tetragonal WAgCu in I4mm; DFT-PBEsol; elastic Debye temperature: 305.6 K
monoclinic Ga6NP3As2 in Pm; GFN1-xTB (tight binding); elastic Debye temperature: 339.4 K
monoclinic Ca2CuGe2 in C2/m; DFT-PBEsol; elastic Debye temperature: 370.9 K
triclinic La3Pt3Ge in P-1; DFT-PBEsol (remark: doubtful: it relaxed to a cell whose proportions differ from the given one's by over 8%); elastic Debye temperature: 166.8 K
orthorhombic Cu2AsSe2S in Cmc21; DFT-PBEsol; elastic Debye temperature: 190.8 K
orthorhombic Ta8Pt in Fmmm; DFT-PBEsol; elastic Debye temperature: 263.8 K
monoclinic TiV2MoSi2 in Pm; DFT (r2SCAN); elastic Debye temperature: 391.8 K
triclinic Na8Mo2N4S3O in P1; PET-MAD-S 1.6 (machine-learned potential); elastic Debye temperature: 291.9 K
tetragonal ordered Mg0.5Cd0.5S in P-4m2; PET-OMat-S (machine-learned potential); elastic Debye temperature: 268.5 K
monoclinic FeTa2O6 in C2/m; MACE-MPA-0 (machine-learned potential); elastic Debye temperature: 375.3 K
orthorhombic YTiVIr2 in F222; DFT (r2SCAN); elastic Debye temperature: 284.8 K
orthorhombic Sr3SiS in Imma; DFT-PBEsol; elastic Debye temperature: 217.3 K
cubic Ti4Au4AlTl3 in P-43m; hybrid DFT (HSE06); elastic Debye temperature: 241.7 K
LaScV2O8 in I-4m2; DFT (r2SCAN); elastic Debye temperature: 454.9 K
trigonal ordered Na0.5Li0.5BeP in P-3m1; DFT (r2SCAN); elastic Debye temperature: 626.3 K
monoclinic ordered In0.6Al0.4As0.2Sb0.8 in C2; PET-OMAD-S+D3(BJ) (machine-learned potential); elastic Debye temperature: 221.5 K